At the r2SCAN level, cobalt impurity at the CSL Σ9 (114)[1-10] symmetric tilt boundary in fcc copper (one Cu atom replaced by solute per 1.08 nm² of GB, 0.6 Å from the boundary plane) (remark: this method missed its lab check) shows an E_seg vs. substitutional solute in bulk Cu (E_seg < 0: segregation favored) of 0.07 eV.